Calculated properties

Formula; Symmetry; Functional; Result
FeTiNbO6 (iron titanium niobium oxide); P42nm, tetragonal; r²SCAN+U; "closest Ti–O contact distance 1.96 Å; closest Nb–O contact distance 1.97 Å; closest Fe–O contact distance 2.01 Å"
TiCs2I2Cl4; I4/mmm, tetragonal; r²SCAN+rVV10; "closest Ti–Cl contact distance 2.34 Å; closest Ti–I contact distance 2.78 Å; closest Cs–Cl contact distance 3.73 Å"
C10H10N2O4; P-1, triclinic; r²SCAN+rVV10; "closest H–N contact distance 1.02 Å; closest C–H contact distance 1.09 Å; closest C–N contact distance 1.16 Å; closest C–O contact distance 1.22 Å; shortest C–C distance 1.37 Å"
KV10S16 (potassium vanadium sulfide); P2/c, monoclinic; r2SCAN; "closest V–S contact distance 2.28 Å; closest K–S contact distance 3.29 Å"
Co4Fe2Ge2C; I4/mmm, tetragonal; r2SCAN; "closest Co–C contact distance 1.89 Å; closest Fe–C contact distance 1.95 Å; closest Co–Ge contact distance 2.56 Å"
intermetallic Sc6Zn5In; Immm, orthorhombic; r2SCAN; "closest Sc–Zn contact distance 2.86 Å; closest Sc–In contact distance 2.98 Å"
intermetallic Ni4CuIn; F-43m, cubic; r2SCAN; "shortest Ni–Ni distance 2.35 Å; closest Ni–Cu contact distance 2.77 Å; closest Ni–In contact distance 2.77 Å"
Ba2HfVS6; Fm-3m; r2SCAN; "closest V–S contact distance 2.37 Å; closest Hf–S contact distance 2.49 Å; closest Ba–S contact distance 3.44 Å"
HgGaAlSe4 (mercury gallium aluminum selenide); I-4, tetragonal; r²SCAN+rVV10; "closest Al–Se contact distance 2.40 Å; closest Ga–Se contact distance 2.41 Å; closest Hg–Se contact distance 2.66 Å"
SrRbBrCl2; P4/mbm, tetragonal; r²SCAN+rVV10; "closest Sr–Cl contact distance 2.83 Å; closest Sr–Br contact distance 2.99 Å; closest Rb–Cl contact distance 3.48 Å"
Y6CrTe2 (yttrium chromium telluride); P-62m, hexagonal; r²SCAN+rVV10; "closest Y–Cr contact distance 2.92 Å; closest Y–Te contact distance 3.19 Å"
Ti2Pu2O5Se2; I4/mmm, tetragonal; r2SCAN; "closest Ti–O contact distance 1.80 Å; closest Pu–O contact distance 2.45 Å; closest Pu–Se contact distance 2.95 Å"
WRb2Br5Cl; Fmm2, orthorhombic; r²SCAN+U+rVV10; "closest W–Cl contact distance 2.37 Å; closest W–Br contact distance 2.53 Å; closest Rb–Br contact distance 3.60 Å"
LaCu2In5; Immm; r2SCAN; "closest Cu–In contact distance 2.58 Å; closest La–Cu contact distance 3.46 Å"
YbAlO3; Pnma; r2SCAN; "closest Al–O contact distance 1.89 Å; closest Yb–O contact distance 2.20 Å"
intermetallic Ba2PtIn3; Cm, monoclinic; r2SCAN; "closest Pt–In contact distance 2.78 Å; closest Ba–In contact distance 3.47 Å; closest Ba–Pt contact distance 3.52 Å"
intermetallic Na3InBi2; P21/c, monoclinic; r²SCAN+rVV10; "closest In–Bi contact distance 2.95 Å; closest Na–Bi contact distance 3.08 Å"
SrCaFeP2O8; P-1, triclinic; r²SCAN+U; "closest P–O contact distance 1.52 Å; closest Fe–O contact distance 1.98 Å; closest Ca–O contact distance 2.28 Å; closest Sr–O contact distance 2.54 Å"
GdKP2O7; C2, monoclinic; r2SCAN; "closest P–O contact distance 1.51 Å; closest Gd–O contact distance 2.25 Å; closest K–O contact distance 2.55 Å"
Li3CuU2S6 (lithium copper uranium sulfide); P-1, triclinic; r2SCAN; "closest Cu–S contact distance 2.26 Å; closest Li–S contact distance 2.57 Å; closest U–S contact distance 2.65 Å"
C4H14Br4N2Sn; P21/c; r²SCAN+rVV10; "closest N–H contact distance 1.03 Å; closest H–C contact distance 1.09 Å; closest N–Sn contact distance 2.26 Å; closest H–Br contact distance 2.49 Å; closest Sn–Br contact distance 2.60 Å"
intermetallic Pd2Zn5; C2/c, monoclinic; r2SCAN; closest Pd–Zn contact distance 2.60 Å
intermetallic MoRh3Ga2; P4/mmm, tetragonal; r2SCAN; "closest Rh–Ga contact distance 2.58 Å; closest Mo–Rh contact distance 2.75 Å"
intermetallic Mg4Zn2In5; P2/m, monoclinic; r2SCAN; "shortest Zn–Zn distance 2.56 Å; closest Zn–In contact distance 2.85 Å; closest Mg–Zn contact distance 2.86 Å; closest Mg–In contact distance 3.08 Å"